Pb4TeS3 (Pm-3m) | PET-OMAD-S (machine-learned potential) (remark: doubtful: the cell and its end members may not have kept one structure) | ΔH_mix relative to PbTe (Fm-3m) and PbS (Fm-3m) 67.11 meV atom⁻¹